{"compound": "cubic GaAs", "space_group": "F-43m, no. 216", "system": "oxygen replacing arsenic at the gallium core of the Lomer edge dislocation, Burgers vector 1/2⟨110⟩, line along ⟨110⟩, glide plane (001), core structure: 5/7 ring, one defect per 16.0 Å of line", "method": "r2SCAN meta-GGA", "remark": "the crystal between the cell's cores is strongly sheared", "distance between O and its closest neighboring atom at the core, charge +1 [Å]": 1.92, "Loewdin partial charge of the oxygen atom at the dislocation core, for overall defect charge +1 [e]": -0.67, "distance of the lowest-energy site from the dislocation core centre, charge state +1 [Å]": 3.7, "excess Voronoi volume of its most stable site in the clean dislocation core, for charge state +1 [%]": -6.0}